Simulation summary

We ran BLYP+D3 on Cs2MgGeS4 [I-42m] and found that its heat of formation is -1.4 eV/atom. We ran r2SCAN on CoNi2Sn [P4/mmm] and found that its DOS within ~0.2 eV of E_F is 0.497 states/eV per atom, its Fermi velocity averaged over the Fermi surface is 2.589 10⁵ m/s, its spin polarization P close to the Fermi level is -48.66 % and its maximum local spin moment is 1.071 μB. When InPS3 [Immm] is calculated with PBEsol, the lowest zone-centre optic mode frequency (negative when imaginary) is 24.20 cm^-1, the average electronic part of the relative permittivity is 8.372, the threshold energy for strong absorption (10 per micrometer) is 1.905 eV, the reflectivity at 589 nm is 31.05 %, the real part of the complex refractive index at 589 nm is 3.463 and the optical extinction coefficient at a wavelength of 589 nm is 0.414. When SiGe [P3m1] is calculated with LDA, the reciprocal of the direction-averaged inverse hole effective mass is 0.184 m_0. When CaGdPTe [R3m] is calculated with HSE12, the magnetic moment per atom is 1.8 μB/atom. We ran BLYP on Pb2Ge3C [P3m1] and found that its DOS within ~0.2 eV of E_F is 0.203 states/eV per atom. We ran r2SCAN on Mn6In2N [P4/mmm] and found that its calculated band gap is 0.0 eV. We ran MACE-MPA-0 (machine-learned potential) on Ba2Zn3 [R-3m] (remark: without LO-TO splitting) and found that its ω_max(Γ) is 112 cm^-1. When AgCu2MnSe4 [Ama2] is calculated with r2SCAN, the density is 5.639 g/cm^3, the mean nearest-neighbour distance is 2.407 Å, the a is 7.932 Å, the unit-cell edge length b is 8.012 Å and the length of lattice vector c is 11.23 Å. When LaSnTe3 [P-31m] is calculated with MGGAC, the m_e* is 0.62 m_0. We ran vdW-DF-cx on Sr2TeCl2 [R-3m] (on the lattice of Sr2TeBr2) and found that its single-crystal elastic constant C33 is 15.14 GPa, its single-crystal elastic constant C44 is 7.88 GPa and its Voigt-Reuss-Hill Poisson ratio ν_VRH is 0.245. We ran SOGGA on TaRh6Au2 [Immm] and found that its mean atomic volume is 14 Å³/atom. When NiWP2 [P63/mmc] is calculated with HSE06, the single-crystal elastic constant C33 is 359.8 GPa, the single-crystal elastic constant C44 is 158.0 GPa, the Voigt-Reuss-Hill Poisson ratio ν_VRH is 0.259, the longitudinal acoustic velocity (polycrystalline average) is 6.265 km s⁻¹, the transverse wave speed c_T in a polycrystalline solid is 3.574 km s⁻¹ and the Debye temperature derived from elastic moduli is 499.9 K. We ran SCAN+rVV10 on NbWMo2Co12 [P-6m2] (remark: doubtful: it includes the strain energy of another functional's geometry) and found that its heat of formation is 0.0 eV/atom. When SrLaCu2In12 [I4/mmm] is calculated with PET-OMAD-S (machine-learned potential), the single-crystal elastic constant C44 is 11.74 GPa, the Voigt-Reuss-Hill Poisson ratio ν_VRH is 0.378, the longitudinal acoustic velocity (polycrystalline average) is 3.044 km s⁻¹, the transverse wave speed c_T in a polycrystalline solid is 1.349 km s⁻¹ and the Debye temperature derived from elastic moduli is 155.1 K. We ran PBEsol on MgPb3SnTe5 [R3m] (R3m order with 21% unlike pairs) and found that its energy relative to the R3m ordering with 29% unlike pairs is 2.609 meV per atom. When LiNCO [R3m] is calculated with SCAN, the calculated lowest direct band-gap energy E_dir is 5.405 eV. When Cd2Zn4S2TeSe3 [Cm] (-2% uniaxial strain along [001]) is calculated with HSE06, the calculated band gap is 1.9 eV. We ran PET-OMat-S (machine-learned potential) on In3Al2N4As [Imm2] and found that its K_0 is 114 GPa. When MgMn4Se2Te3 [I-4m2] (spins alternating (110) planes) is calculated with PBEsol, the magnetic moment per atom is 0.0 μB/atom. We ran PET-OMAD-S (machine-learned potential) on TiNb3S6Se2 [R-3m] and found that its heat of formation is -1.1 eV/atom. When Mg2GaAl3O8 [R3m] (+1.2% biaxial strain in the (10-10) plane) is calculated with r2SCAN, the mean atomic volume is 10 Å³/atom. When Zr4Ir2Co [R-3m] (at 16 GPa) is calculated with PBEsol+DMFT, the largest long-lived d-shell local moment in the paramagnetic state is 0.584 μB, the largest equal-time local magnetic moment of any d shell is 1.526 μB and the QP mass enhancement is 1.401. We ran r2SCAN on BeHg3Te4 [P-4m2] and found that its density is 7.280 g/cm^3, its mean nearest-neighbour distance is 2.718 Å, its a is 4.439 Å, its length of lattice vector c is 12.98 Å and its average distance from the Hg site to its 4 nearest neighbors is 2.825 Å. When MnNi3S4 [P-43m] is calculated with PET-OMat-S (machine-learned potential), the longitudinal acoustic velocity (polycrystalline average) is 4.275 km s⁻¹, the transverse wave speed c_T in a polycrystalline solid is 2.247 km s⁻¹ and the Debye temperature derived from elastic moduli is 289.8 K. When C6H6IP [P21/m] (at 2 GPa) is calculated with HSE06+D3, the calculated lowest direct band-gap energy E_dir is 3.688 eV. When Mn2Fe2PtNi3 [C2/m] is calculated with r2SCAN, the calculated band gap is 0.0 eV. We ran HSE06 on Cr3Pt5 [P4/mmm] and found that its heat of formation is -0.3 eV/atom. When ordered SnS1.5Se0.5 [P1] is calculated with TM, the calculated band gap is 1.0 eV. When RbKBa2P2 [P-4m2] is calculated with AFQMC, the cohesive energy is 2.842 eV/atom. When Ca2Co2N3 [C2/m] is calculated with PBEsol, the DOS within ~0.2 eV of E_F is 0.759 states/eV per atom, the maximum local spin moment is 0.006 μB and the spin polarization P close to the Fermi level is -3.72 %. We ran r2SCAN on SrCuMnGe2 [I-4m2] (+3% uniaxial strain along [001]) and found that its mean atomic volume is 20 Å³/atom.